Computed values

Crystal, Symmetry, System, Theory, Remark, Result
GaAlSb2, P-4m2, -, r²SCAN, -, theoretical density 4.842 g cm⁻³; mean nearest-neighbour distance 2.664 Å; lattice parameter a 4.356 Å; c 6.150 Å; mean Sb-site bond distance (CN = 4) 2.666 Å
BaSrCaMgSn2O8, P3m1, -, r²SCAN, -, theoretical band gap 2.6 eV
Al₈CuRh₂Ta, "Cmmm, orthorhombic", -, r²SCAN, doubtful: it includes the strain energy of another functional's geometry, E_f -0.3 eV atom⁻¹
VNb₃C₂, "P3m1, trigonal", +2.4% shear strain between [0001] and [11-20], HSE06+D3(BJ), -, theoretical band gap 0.0 eV
GaInPSb, "P3m1, trigonal", -, GGA-PBE, -, atomic volume 28 Å³ per atom
Sn2CSi5, Cm, -, MACE-MPA-0 (machine-learned potential), -, Hill shear modulus 20.16 GPa; Hill Young's modulus EH 54.89 GPa
Sc₂O₂Se, "I4/mmm, tetragonal", -, r²SCAN, -, atomic volume 15 Å³ per atom
NbTaN₂, "P3m1, trigonal", -, LDA (VWN), -, N(E) within ~0.2 eV of EF 0.253 states/eV per atom; mean Fermi speed 3.296 10⁵ m/s